{"formula": "LaZrCu", "sg": "Cmcm", "case": "(001) surface, 12.3 Å film", "xc": "SOGGA", "density of states within about 0.2 eV of the Fermi level [states/eV per atom]": 1.183}
{"formula": "Pt₇ZrGe₂", "sg": "No. 139", "case": "(100)-oriented surface, film thickness 6.0 Å", "xc": "r²SCAN", "density of states within about 0.2 eV of the Fermi level [states/eV per atom]": 0.477}
{"formula": "ZnLaSi", "sg": "No. 194", "case": "(11-20)-oriented surface, film thickness 8.3 Å", "xc": "PBEsol", "density of states within about 0.2 eV of the Fermi level [states/eV per atom]": 0.682}
{"formula": "Mo₂WTa", "sg": "No. 44", "case": "(010)-oriented surface, film thickness 9.0 Å", "xc": "HSE06", "density of states within about 0.2 eV of the Fermi level [states/eV per atom]": 0.549}
{"formula": "CrTiCN", "sg": "P4mm", "xc": "r²SCAN", "density of states within about 0.2 eV of the Fermi level [states/eV per atom]": 0.356, "spin polarisation near the Fermi level [%]": 44.20, "largest spin moment on one atom [μB]": 2.440}
{"formula": "Al₂NdGe₂", "sg": "No. 164", "xc": "r²SCAN", "density of states within about 0.2 eV of the Fermi level [states/eV per atom]": 0.948, "spin polarisation near the Fermi level [%]": 77.21, "largest spin moment on one atom [μB]": 2.990}
{"formula": "WB2", "sg": "R-3m", "case": "(11-20) surface, 11.7 Å film", "xc": "PBEsol", "density of states within about 0.2 eV of the Fermi level [states/eV per atom]": 0.214}
{"formula": "InNb₃", "sg": "No. 123", "case": "(110)-oriented surface, film thickness 4.8 Å", "xc": "r2SCAN+SOC", "density of states within about 0.2 eV of the Fermi level [states/eV per atom]": 1.232}
{"formula": "Ti2Ni2Al", "sg": "P4/mbm", "case": "(100) surface, 6.7 Å film", "xc": "r²SCAN", "density of states within about 0.2 eV of the Fermi level [states/eV per atom]": 0.987}
{"formula": "Al₃CuMg₃Ge₂", "sg": "No. 189", "case": "(10-10)-oriented surface, film thickness 5.8 Å", "xc": "AM05", "density of states within about 0.2 eV of the Fermi level [states/eV per atom]": 0.567}
{"formula": "PtRh₄Ti₅", "sg": "No. 123", "case": "(110)-oriented surface, film thickness 6.1 Å", "xc": "HSE06", "density of states within about 0.2 eV of the Fermi level [states/eV per atom]": 0.467}
{"formula": "Fe₂Mn", "sg": "No. 69", "case": "(001)-oriented surface, film thickness 6.0 Å", "xc": "r²SCAN", "density of states within about 0.2 eV of the Fermi level [states/eV per atom]": 1.019, "spin polarisation near the Fermi level [%]": 10.08, "largest spin moment on one atom [μB]": 2.612}
{"formula": "Rh₂W", "sg": "No. 141", "case": "(001)-oriented surface, film thickness 17.2 Å", "xc": "HSE06", "density of states within about 0.2 eV of the Fermi level [states/eV per atom]": 0.517}
{"formula": "Fe5Pt4Ni", "sg": "Pmmm", "xc": "HSE06", "density of states within about 0.2 eV of the Fermi level [states/eV per atom]": 0.403, "spin polarisation near the Fermi level [%]": -53.00, "largest spin moment on one atom [μB]": 3.468}
{"formula": "Ga₂Ru₂La₂C", "case": "thin (100)-oriented layer, ~13 Å thick, indexed on the ordered crystal's axes, outermost Ga replaced by Al", "xc": "PBEsol", "density of states within about 0.2 eV of the Fermi level [states/eV per atom]": 0.641}
{"formula": "BiSn₃In", "sg": "No. 11", "xc": "PBEsol+D3(BJ)", "density of states within about 0.2 eV of the Fermi level [states/eV per atom]": 0.522}
{"formula": "Cu₂Y₂O₅", "sg": "No. 12", "case": "(100)-oriented surface, film thickness 11.5 Å", "xc": "HSE06", "density of states within about 0.2 eV of the Fermi level [states/eV per atom]": 0.203}
{"formula": "GaAu", "case": "thin (10-10)-oriented layer, ≈10 Å thick, Ga → Pb substitution at the outermost Ga sites", "xc": "r²SCAN", "remark": "doubtful", "density of states within about 0.2 eV of the Fermi level [states/eV per atom]": 0.388}
{"formula": "HfRu2Si2", "sg": "I4/mmm", "case": "(100) surface, 6.1 Å film", "xc": "HSE06", "density of states within about 0.2 eV of the Fermi level [states/eV per atom]": 0.391}
{"formula": "PtCu", "sg": "I41/amd", "xc": "HSE06", "density of states within about 0.2 eV of the Fermi level [states/eV per atom]": 0.371, "mean Fermi velocity [10⁵ m/s]": 4.578}
{"formula": "GaTaHfC", "sg": "No. 164", "xc": "HSE06", "density of states within about 0.2 eV of the Fermi level [states/eV per atom]": 0.234}
{"formula": "MgScHfFe", "sg": "P4mm", "case": "(110) surface, 10.8 Å film", "xc": "r²SCAN", "density of states within about 0.2 eV of the Fermi level [states/eV per atom]": 0.607}
{"formula": "CrV₁₁", "sg": "No. 65", "case": "(010)-oriented surface, film thickness 6.3 Å", "xc": "r²SCAN", "density of states within about 0.2 eV of the Fermi level [states/eV per atom]": 1.470}
{"formula": "InCaF₆", "case": "thin (001)-oriented layer, film thickness ~13 Å", "xc": "LDA", "density of states within about 0.2 eV of the Fermi level [states/eV per atom]": 1.899}